First-principles data

LiTiSiO4 in Pnma, species: Li by HSE06 -> ΔE for Li(s) release 1.59 eV per Li atom, mass of lithium liberated in step 1 relative to initial sample mass 1.7 %